compound & symmetry & method & E(VB) − E(VB−1) [eV] \\
\hline
monoclinic rubidium potassium thallium chloride RbK2Tl3Cl6 & C2/m & r2SCAN+rVV10 & 0.06 \\